With LDA, we obtain for selenium at the arsenic position ($\mathrm{Se_{As}}$) (site 3 of 4) in As$_2$Ga$_3$P (P3m1) (25% Se) a lattice constant a of 3.971 Å, a lattice constant c of 19.11 Å, a mean distance from the doped site to its 4 nearest neighbours of 2.482 Å and a change in volume per atom of 2.360 %.